First-principles data

rVV10 run on F5N2P (P1), at 3 GPa (remark: doubtful) finished: lattice constant a = 4.433 Å, lattice constant b = 4.672 Å, lattice constant c = 5.197 Å, change in volume = -17.64 %
r2SCAN run on HMgPRa (P3m1), -0.5% biaxial strain in the (0001) plane finished: lattice constant a = 4.445 Å, lattice constant c = 5.325 Å, density = 5.144 g/cm³, mean distance to the nearest neighbour = 2.261 Å, shortest distance from Mg to its first shell of neighbours = 1.903 Å, longest distance from Mg to its first shell of neighbours = 1.903 Å
HSE06 run on Hf2NbS12V5 (P1), +2.4% biaxial strain in the (001) plane finished: lattice constant a = 7.769 Å, lattice constant b = 7.778 Å, lattice constant c = 7.626 Å, density = 4.404 g/cm³, mean distance to the nearest neighbour = 2.349 Å, shortest distance from Nb to its first shell of neighbours = 2.376 Å
r2SCAN run on MgZn4SSe4 (R3m), at 4.5 GPa finished: lattice constant a = 3.917 Å, lattice constant c = 48.26 Å, density = 4.924 g/cm³, mean distance to the nearest neighbour = 2.381 Å, shortest distance from Zn to its first shell of neighbours = 2.290 Å, longest distance from Zn to its first shell of neighbours = 2.411 Å
HSE06 run on Pb6S3SeTe2 (C2/m) finished: lattice constant a = 14.49 Å, lattice constant b = 4.370 Å, lattice constant c = 12.37 Å, density = 7.838 g/cm³, mean distance to the nearest neighbour = 3.029 Å, β of the conventional cell = 115.2 °
HSE06 run on CdClIO2PbSr (Cm) finished: lattice constant a = 12.32 Å, lattice constant b = 4.061 Å, lattice constant c = 8.109 Å, density = 5.719 g/cm³, mean distance to the nearest neighbour = 2.441 Å, β of the conventional cell = 120.5 °
r2SCAN run on Ti4Al3 (P6/mmm) finished: lattice constant a = 5.148 Å, lattice constant c = 4.932 Å, density = 3.997 g/cm³, mean distance to the nearest neighbour = 2.574 Å
r2SCAN run on rock-salt MgSe (Fm-3m) finished: lattice constant a = 5.464 Å, density = 4.205 g/cm³, mean distance to the nearest neighbour = 2.732 Å, mean distance from Se to its 6 nearest neighbours = 2.732 Å [experiment: a = 5.45 Å (rock-salt, 298 K), density = 4.21 g/cm³ (rock salt)]